Computed values

## La2Cu6P3 (10-10) surface (space group P-62m), 18.5 Å thick film
LDA results
work function: 3.14 eV

## AuAl8 (001) surface (space group I4/mmm), 8.0 Å thick film
r²SCAN results
work function: 4.49 eV

## Nb2Mo2CN3 (space group P2/m), (110) surface, 10.2 Å film
r²SCAN results
work function: 3.76 eV

## YAu2In, slab model of the (110) surface, slab thickness of about 7 Å
v2-sregTM results
work function: 3.89 eV

## Cu2I3 (010) surface (space group Cc), 18.4 Å thick film
r²SCAN+SOC results
work function: 5.81 eV

## Ir3Cu4Al3 (100) surface (space group P2/m), 11.3 Å thick film
r²SCAN+SOC results
work function: 4.60 eV

## NbWS2Te2, ultrathin sheet
r²SCAN results
remark: doubtful
work function: 5.07 eV

## Ba2AgO4 (001) surface (space group I4/mmm), 19.3 Å thick film
LDA results
work function: 3.40 eV

## Hf2TaSSe5, neutral hafnium vacancy defect (next to 2 S and 4 Se) in a sheet, supercell size: 27 atoms
optB88-vdW results
remark: doubtful
work function: 5.93 eV

## Mg5Rh6Te (010) surface (space group Cmmm), 13.1 Å thick film
r²SCAN results
work function: 4.19 eV

## TiTe4 (110) surface (space group P4/mcc), 18.2 Å thick film
r²SCAN results
work function: 4.49 eV

## ZrTiSi, slab model of the (001) surface, slab thickness of about 7 Å, indexed in the ordered cell, Zr atoms nearest the surface replaced with Nb
HSE06 results
work function: 4.09 eV

## α-CTa2 (11-20) surface (space group P-3m1), 4.6 Å thick film
PBEsol results
work function: 3.72 eV

## Ta5Mo2 (001) surface (space group C2/m), 7.2 Å thick film
r²SCAN+SOC results
work function: 3.74 eV

## SrCuNiP2 (100) surface (space group I-4m2), 8.0 Å thick film
rMS-RPBEl results
work function: 3.26 eV

## Co2Ni7 (11-20) surface (space group P-31m), 8.5 Å thick film
r²SCAN results
work function: 4.61 eV

## Zr6Ru5Pd (001) surface (space group Immm), 6.9 Å thick film
r²SCAN+rVV10 results
work function: 4.33 eV

## GdCu2In, slab model of the (110) surface, about 9 Å thick, with titanium in place of the outermost gadolinium
r²SCAN results
work function: 4.32 eV

## Ni6Zn2Ge (10-10) surface (space group P-62m), 11.7 Å thick film
HSE06 results
work function: 4.57 eV

## Sc5AsSe4 (space group Immm), (100) surface, 5.7 Å film
HSE06 results
work function: 3.03 eV

## Zr4CoPd (space group P4/mcc), (101) surface, 4.1 Å film
SG4 results
work function: 3.46 eV

## Au3AgSn2 (space group Cmcm), (010) surface, 7.6 Å film
PBEsol results
work function: 4.11 eV

## NbFe2In (110) surface (space group Fm-3m), 6.4 Å thick film
HSE06 results
remark: doubtful: this k-mesh is coarse for a metal
work function: 4.67 eV

## Sc4AsTe3 (100) surface (space group I4/mmm), 5.7 Å thick film
HSE06 results
work function: 3.43 eV

## Ag7In3 (space group C2/m), (100) surface, 14.6 Å film
BEEF-vdW results
work function: 4.34 eV

## Mg3ZnAl (110) surface (space group C2/m), 16.7 Å thick film
r²SCAN results
work function: 3.80 eV

## Ti2Au (001) surface (space group I4/mmm), 5.6 Å thick film
HSE03 results
work function: 3.98 eV

## Ta2NbWC4 (11-20) surface (space group R3m), 4.7 Å thick film
r²SCAN results
work function: 4.29 eV

## CrTiZrN3 (space group I4mm), (110) surface, 8.7 Å film
BEEF-vdW results
work function: 3.19 eV

## Y2CoZn (space group Fm-3m), (110) surface, 4.8 Å film
LDA results
work function: 3.08 eV

## LaZr2Ga2 (space group I4/mmm), (100) surface, 8.5 Å film
AM05 results
work function: 2.64 eV

## TaZn3 (space group P63/mmc), (10-11) surface, 9.4 Å film
HSE06 results
work function: 4.35 eV